rhombohedral BeCd₂ZnTe₄ [R3m, No. 160], (0001) biaxial strain, ε = +3%
functional: DFT (PBEsol)
elastic strain energy: 12.78 meV per atom
⟨σ∥⟩ (tension positive): 2.241 GPa

β-Ge₃N₄, +1.2% shear, axes [11̄00] and [112̄0]
functional: DFT (r2SCAN)
elastic strain energy: 0.431 meV per atom
τ_shear: 0.935 GPa

Mn2AlGe [I4mm], +2% uniaxial strain along [110]
functional: SevenNet-l3i5 (machine-learned potential)
elastic strain energy: 2.771 meV per atom
longitudinal stress in uniaxial tension (+) or compression (−): 3.113 GPa

chalcopyrite ZnSnAs2 [I-42d], -0.5% biaxial strain in the (001) plane
functional: DFT (r2SCAN)
elastic strain energy: 0.393 meV per atom
⟨σ∥⟩ (tension positive): -0.493 GPa

rhombohedral ordered Cd₀.₂₅Zn₀.₇₅Se [R3m, No. 160], (112̄0) biaxial strain, ε = -2.4%
functional: Stillinger-Weber (force field)
elastic strain energy: 9.955 meV per atom
⟨σ∥⟩ (tension positive): -2.878 GPa

tetragonal ordered Mg₀.₆Zn₀.₄O [I4/mmm, No. 139], +5.4% shear, axes [001] and [100]
functional: DFT (r2SCAN)
elastic strain energy: 10.87 meV per atom
τ_shear: 6.814 GPa

rhombohedral ScZn₂SbO₆ [R3, No. 146], +3.6% uniaxial deformation along [0001]
functional: DFT (r2SCAN)
elastic strain energy: 9.099 meV per atom
longitudinal stress in uniaxial tension (+) or compression (−): 7.367 GPa

monoclinic InGa₃As₃N [Pm, No. 6], +2.4% uniaxial deformation along [001]
functional: PET-MAD-S 1.6 (machine-learned potential)
elastic strain energy: 4.210 meV per atom
longitudinal stress in uniaxial tension (+) or compression (−): 2.720 GPa

AlN [Fm-3m], -1.5% biaxial strain in the (111) plane
functional: MEAM (force field)
elastic strain energy: 8.988 meV per atom
⟨σ∥⟩ (tension positive): -11.66 GPa

CuPt-ordered In₀.₅Al₀.₅P [R3m, No. 160], [0001] axis strained by +2%, remaining dimensions unchanged
functional: DFT (PBEsol)
elastic strain energy: 3.900 meV per atom
longitudinal stress in uniaxial tension (+) or compression (−): 2.811 GPa

trigonal Ba₂ZnH₆ [P3̄m1, No. 164], +2.4% (0001) biaxial strain, out-of-plane dimension fixed
functional: DFT (r2SCAN)
elastic strain energy: 5.609 meV per atom
⟨σ∥⟩ (tension positive): 2.662 GPa

monoclinic ordered In₀.₂₅Al₀.₇₅P₀.₅Sb₀.₅ [Cm, No. 8], (001) biaxial strain, ε = -2%
functional: SevenNet-0 (machine-learned potential)
elastic strain energy: 5.249 meV per atom
⟨σ∥⟩ (tension positive): -1.593 GPa

HgMg3Te4 [Amm2], -2% uniaxial strain along [001]
functional: DFT (PBEsol)
elastic strain energy: 0.802 meV per atom
longitudinal stress in uniaxial tension (+) or compression (−): -0.371 GPa

trigonal ordered GaAs₀.₅Sb₀.₅ [P3m1, No. 156], [112̄0] axis strained by +2.4%, remaining dimensions unchanged
functional: MACE-MPA-0 (machine-learned potential)
elastic strain energy: 3.985 meV per atom
longitudinal stress in uniaxial tension (+) or compression (−): 1.956 GPa

tetragonal LuMgNO [P4/mmm, No. 123], (110) biaxial strain, ε = +1%
functional: DFT (PBEsol)
elastic strain energy: 2.795 meV per atom
⟨σ∥⟩ (tension positive): 3.716 GPa

rhombohedral ordered GeS₀.₂Se₀.₄Te₀.₄ [R3m, No. 160], (0001) biaxial strain, ε = +2%
functional: DFT (PBEsol)
elastic strain energy: 6.183 meV per atom
⟨σ∥⟩ (tension positive): 2.090 GPa